Simulation summary

r2SCAN meta-GGA gives the (110) face of TlPS₃ (space group Immm) (film thickness 10.2 Å) a calculated energy band gap of 2.2 eV. r2SCAN meta-GGA predicts that tungsten at the tin position in CdSnP₂ chalcopyrite (1 in every 8 substituted) has a substitutional energy of 1.5 eV. HSE06 hybrid DFT gives BiFeO₃ (space group R-3c) (remark: doubtful: it includes the strain energy of another functional's geometry) an enthalpy of formation of -1.3 eV per atom. HSE06 hybrid DFT gives the (110) face of Au₂Ag₇Ga₂ (space group C2/m) (film thickness 13.9 Å) a DOS near E_F (about ±0.2 eV) of 0.285 states/eV per atom.